1. RbPuO(AsO₄) [C2/c]: r2SCAN effective valence band density of states (300 K) 7.9e+20 cm^-3, separation of the two highest valence bands in the VBM spin channel 0.20 eV, energy separation between the spin-up and spin-down valence-band maxima 1.66 eV
2. Li-Hf-Au compound LiHfAu [P4/nmm]: r2SCAN plasma energy 4.64 eV, root mean square (RMS) electron velocity on the Fermi surface 5.05 ×10⁵ m/s, interconnect figure of merit ρλ 12.2 ×10⁻¹⁶ Ω m², lowest Drude plasma frequency 4.18 eV, ω_p,max 4.85 eV, electrical resistivity times electron mean free path (ρ·λ) for transport along the best axis 11.3 ×10⁻¹⁶ Ω m²
3. Li14Cd2O9 [P-3]: r2SCAN Li–O nearest-neighbor distance 1.83 Å, Cd–O nearest-neighbor distance 2.09 Å
4. PbGa₂Br₈ (lead gallium bromide) [C2/m]: r2SCAN+rVV10 Pb 6s orbital occupancy per atom 2.0, occupied Pb 6s band centre relative to the VBM -6.34 eV, Pb 6p orbital occupancy per atom 1.3, Ga 4s orbital occupancy per atom 0.9, occupied Ga 4s band centre relative to the VBM -7.15 eV, Ga 4p orbital occupancy per atom 1.6
5. TlBaPb₂Cl₈ (thallium barium lead chloride) [Pmmm]: r2SCAN+rVV10 separation of the two highest valence bands in the VBM spin channel 0.51 eV
6. Ag-Zn-Ga compound Ag₇Zn₂Ga₂ [Imm2]: r2SCAN bulk modulus 97 GPa
7. Na3GaCr2Se6 [C2/m]: r2SCAN spin splitting between the valence band edges 0.08 eV, absolute difference between majority- and minority-spin CBM energies 0.16 eV
8. K₂Ce₂HfS₆ (potassium cerium hafnium sulfide) [C2/m]: r2SCAN+rVV10 Hf–S nearest-neighbor distance 2.57 Å, Ce–S nearest-neighbor distance 2.83 Å, K–S nearest-neighbor distance 3.16 Å